{"formula": "α-quartz SiO2", "sg": "P3_221", "case": "boron–vacancy defect pair (B_Si–V_O), overall spin moment 0 μB when the defect charge is +1, 1 μB when it is 0, metastable arrangement when it is 0", "xc": "HSE06", "remark": "such energies were too low in their lab check", "vertical optical transition energy for electron ionization at q = 0 [eV]": 5.61, "Eem for hole capture at q = 0 (vertical, if radiative) [eV]": 2.21}
{"formula": "baddeleyite-type HfO2", "case": "nitrogen interstitial defect (N_i), total magnetic moment 0 μB for q = -1 and 1 μB for q = -2", "xc": "HSE06", "remark": "one charge is never the lowest (negative U); such energies were too low in their lab check", "vertical optical transition energy for electron ionization at q = -2 [eV]": 4.27}